First-principles data

We ran HSE on monoclinic AlInGa₆N₈ (Cm) (remark: doubtful: it includes the strain energy of another functional's geometry) and found that its mixing energy relative to InGa<sub>3</sub>N<sub>4</sub> and AlGa<sub>3</sub>N<sub>4</sub> in the Cm structure is 4.865 meV atom⁻¹.